First-principles data

DFT-HSE06 run on Cu2PdFe (P4mm), ε_[100] = +2%, uniaxial finished: total magnetic moment per atom = 0.86 μB/atom
DFT-PBEsol run on Sr2BiSbO6 (C2/m) finished: ⟨ε∞⟩ = 5.157, direction-averaged n(0) = 2.271